Calculated properties

* double perovskite WMgSr2O6 [I4/m, No. 87], gap: G0W0, wavelength: 365, thickness: 500: r²SCAN with independent particles and G0W0's gap, at long wavelengths n(0) (IPA) 2.00, long-wavelength birefringence in the independent-particle approximation 0.007
* Fe4K2O7 [P-31m, No. 162], gap: HSE06, wavelength: 248, thickness: 500: r²SCAN+U with independent particles and HSE06's gap, at long wavelengths n(0) (IPA) 2.07, long-wavelength birefringence in the independent-particle approximation 0.048
* CuPt-ordered In0.5Ga0.5P [R3m, No. 160], gap: HSE06, wavelength: 589, thickness: 500: r²SCAN with independent particles and HSE06's gap, at long wavelengths n(0) (IPA) 2.98, long-wavelength birefringence in the independent-particle approximation 0.019
* Bi2Pb5Te8 [P-3m1, No. 164], gap: own, wavelength: 589, thickness: 500: r²SCAN with independent particles and r²SCANh's gap, at long wavelengths n(0) (IPA) 4.53, long-wavelength birefringence in the independent-particle approximation 0.104
* cubic TiSrO3 [Pm-3m, No. 221], gap: HSE06, wavelength: 589, thickness: 500: r²SCAN with independent particles and HSE06's gap, at long wavelengths n(0) (IPA) 2.23, long-wavelength birefringence in the independent-particle approximation 0.000; vs experimental value: refractive index 2.41 (cubic, mean index); TiSrO3 (phase not stated): size of the birefringence 0.001 (single crystal, 99% 18O-substituted, ferroelectric, approximate low-temperature maximum, zero field, rotating analyzer)